DFT results

RPBE//rev-vdW-DF2 predicts that Ru(CO)2* → Ru(CO)* + CO* on Ru(10-15) (remark: the top lies below the separated reactants or products) has an activation energy from the adsorbed reactant of 0.01 eV. optB88-vdW//rev-vdW-DF2 predicts that the reaction SiH4* → SiH3* + H* on Mo(110) precovered with 5.3 Cl per nm² (1.12 nm² cell) (remark: the same calculation in rev-vdW-DF2 missed its lab check on clean surfaces' barriers; the layer rearranges into a higher form than its reference, and a lower one may exist; it may split as it lands) has an activation energy from the adsorbed reactant of 0.05 eV.